r2SCAN+rVV10 shifted to the HSE06 gap gives orthorhombic osmium(VI) fluoride a theoretical onset above band gap of 0.00 eV, an onset of direct absorption at 10 per μm of 1.68 eV, a direct absorption at 589 nm of 0.33 per μm and an efficiency of an ideal solar cell 0.5 μm thick by direct absorption of 17.1 %.